First-principles data

Task: estimate the DFT-PBEsol result for simple cubic Sb (P = 6 GPa) (remark: doubtful).
Answer: DOS within ~0.2 eV of E_F 0.436 states/eV per atom

Task: estimate the PW91 result for hcp Mg (space group No. 194).
Answer: DOS within ~0.2 eV of E_F 0.418 states/eV per atom and ⟨v_F⟩ 9.981 10⁵ m/s

Q: What does DFT (LDA) give for ZrTaTe4 (space group No. 164) (under uniaxial strain of -0.75% in the [11-20] direction)?
A: The DOS within ~0.2 eV of E_F is 0.544 states/eV per atom, the strain energy is 0.452 meV/atom and the uniaxial tensile stress (negative in compression) is -0.665 GPa.

Task: estimate the DFT-r2SCAN result for B2 TiRu (space group No. 221).
Answer: DOS within ~0.2 eV of E_F 0.226 states/eV per atom and ⟨v_F⟩ 7.437 10⁵ m/s

Q: What does r²SCAN+rVV10 give for Cr2AlB2 (space group No. 65)?
A: The DOS within ~0.2 eV of E_F is 0.483 states/eV per atom.

Task: estimate the DFT-PBEsol result for AlCu (space group Pm-3m) (on the lattice of TiCu).
Answer: DOS within ~0.2 eV of E_F 0.364 states/eV per atom, ⟨v_F⟩ 9.273 10⁵ m/s, elastic stiffness c11 67.87 GPa, elastic stiffness c12 95.33 GPa and elastic stiffness c44 29.48 GPa

Task: estimate the rVV10 result for ScNbPb2F6 (space group No. 38) (remark: doubtful).
Answer: DOS within ~0.2 eV of E_F 0.477 states/eV per atom

Task: estimate the DFT (LDA) result for WAs2 (space group I4/mmm).
Answer: DOS within ~0.2 eV of E_F 0.631 states/eV per atom and ⟨v_F⟩ 5.365 10⁵ m/s